PBEsol on HSE06 geometries gives Ag on Ga's site in InGaZnO4 [P2/m] (Ga and Zn ordered in rows, charge -1, spin 1/2, about Cs symmetry, nucleus: O with 1 Ga at 1.82 Å, 2 Zn at 1.92 to 2.13 Å and 1 Ag at 2.22 Å, 2.22 Å from the atom with the most spin, mean of 2 alike) a ¹⁷O A_iso of -25.5 MHz, an anisotropic ¹⁷O hyperfine coupling constant b (A∥ = a + 2b) of -11.7 MHz and a N↑ − N↓ in the atom's Voronoi cell of 0.072 electrons.
DD-PBE0 on HSE06 geometries gives interstitial Mo in monoclinic HfO2 [P21/c] (charge -1, spin 1/2, about C1 symmetry, nucleus: O with 3 Hf at 2.12 to 2.14 Å and 1 Mo at 2.14 Å, 2.14 Å from the atom with the most spin) a ¹⁷O A_iso of -5.20 MHz, an anisotropic ¹⁷O hyperfine coupling constant b (A∥ = a + 2b) of -6.12 MHz, a ¹⁷O quadrupolar coupling constant C_Q of -1.88 MHz and a N↑ − N↓ in the atom's Voronoi cell of 0.044 electrons.
DFT-HSE06 gives a complex of a N dopant on an O site and a P dopant on a Si site in low quartz (SiO2) (charge +1, spin 1/2, about C1 symmetry, nucleus: O with 1 P at 1.53 Å and 1 Si at 1.67 Å, 2.52 Å from the atom with the most spin) a ¹⁷O A_iso of -16.3 MHz, an anisotropic ¹⁷O hyperfine coupling constant b (A∥ = a + 2b) of -7.65 MHz, a ¹⁷O quadrupolar coupling constant C_Q of -7.24 MHz, an EFG asymmetry parameter η of 0.23, a N↑ − N↓ in the atom's Voronoi cell of 0.039 electrons and a s-projected spin magnetization within the atom's PAW sphere of 0.002 electrons.
r2SCAN on HSE06 geometries predicts that Mn on Ga's site in beta-Ga2O3 [C2/m] (charge 0, spin 2, on the Ga site with 6 O at a mean 2.00 Å, about C1 symmetry, nucleus: O with 3 Ga at 1.84 to 2.03 Å and 1 Mn at 2.21 Å, 2.21 Å from the atom with the most spin) (remark: in a test radical the isotropic part was over 25% off the all-electron value) has a ¹⁷O A_iso of -14.1 MHz and an anisotropic ¹⁷O hyperfine coupling constant b (A∥ = a + 2b) of -2.53 MHz.
r2SCAN on HSE06 geometries predicts that Ru on Zn's site in wurtzite ZnO [P63mc] (charge +3, spin 1/2, about Cs symmetry, nucleus: O with 1 Ru at 1.84 Å and 3 Zn at 2.12 to 2.17 Å, 1.84 Å from the atom with the most spin, mean of 2 alike) (remark: in a test radical the isotropic part was over 25% off the all-electron value) has a ¹⁷O A_iso of -4.61 MHz and an anisotropic ¹⁷O hyperfine coupling constant b (A∥ = a + 2b) of -6.81 MHz.
DD-PBE0 on HSE06 geometries predicts that a complex of a Ge dopant on an In site and a N dopant on an O site in bixbyite In2O3 (charge +3, spin 1/2, on the In site with 6 O at a mean 2.19 Å, about C1 symmetry, nucleus: O with 1 Ge at 1.93 Å and 3 In at 2.19 to 2.28 Å, 2.87 Å from the atom with the most spin) has a ¹⁷O A_iso of -6.24 MHz, an anisotropic ¹⁷O hyperfine coupling constant b (A∥ = a + 2b) of -3.14 MHz, a ¹⁷O quadrupolar coupling constant C_Q of -3.44 MHz and a N↑ − N↓ in the atom's Voronoi cell of 0.017 electrons.
r2SCAN on HSE06 geometries predicts that a La dopant on an Al site in α-Al2O3 (charge +1, spin 1/2, about C1 symmetry, nucleus: O with 4 Al at 1.84 to 1.99 Å, 2.75 Å from the atom with the most spin) (remark: in a test radical the isotropic part was over 25% off the all-electron value) has a ¹⁷O A_iso of -5.00 MHz and an anisotropic ¹⁷O hyperfine coupling constant b (A∥ = a + 2b) of -5.15 MHz.
PBEsol on HSE06 geometries gives a N interstitial in ordered Hf0.5Zr0.5O2 [Pc, #7] (polar orthorhombic phase, Hf and Zr in alternate (001) planes, charge 0, spin 1/2, about C1 symmetry, nucleus: O with 1 N at 1.34 Å, 2 Zr at 2.10 to 2.16 Å and 1 Hf at 2.74 Å, 1.34 Å from the atom with the most spin) a ¹⁷O A_iso of -8.23 MHz, an anisotropic ¹⁷O hyperfine coupling constant b (A∥ = a + 2b) of -33.5 MHz, a ¹⁷O quadrupolar coupling constant C_Q of -8.94 MHz and a N↑ − N↓ in the atom's Voronoi cell of 0.196 electrons.
DFT-HSE06 gives a Sb dopant on a Si site in sinoite (Si2N2O) (charge 0, spin 1/2, about C1 symmetry, nucleus: O with 1 Si at 1.64 Å and 1 Sb at 1.98 Å, 1.98 Å from the atom with the most spin) a ¹⁷O A_iso of -115 MHz, an anisotropic ¹⁷O hyperfine coupling constant b (A∥ = a + 2b) of -37.8 MHz, a ¹⁷O quadrupolar coupling constant C_Q of 4.39 MHz, an EFG asymmetry parameter η of 0.79, a N↑ − N↓ in the atom's Voronoi cell of 0.222 electrons and a s-projected spin magnetization within the atom's PAW sphere of 0.014 electrons.
r2SCAN on HSE06 geometries gives a Mg dopant on a Sn site in rutile SnO2 [P42/mnm, #136] (charge +1, spin 3/2, about Cs symmetry, nucleus: O with 2 Sn at 2.16 to 2.18 Å and 1 Mg at 2.22 Å, with the most spin, mean of 3 alike) (remark: a lower, rearranged state exists; the ground state is unsure; in a test radical the isotropic part was over 25% off the all-electron value) a ¹⁷O A_iso of -32.4 MHz and an anisotropic ¹⁷O hyperfine coupling constant b (A∥ = a + 2b) of -39.8 MHz.